First-principles data

compound; case; method; remark; mean Cl-Hf ICOHP for added chlorine bonded to 2 Hf [eV]; ICOBI bond index of the Cl–Hf bonds, averaged over added Cl with Hf coordination number 2
initially bare amorphous HfO2, after replacing 0.8 O per nm² by 2 Cl each; 1.20 nm² cell; r2SCAN+rVV10; "from a provisional projection; one patch of a glass that a learned potential made"; -3.34; 0.49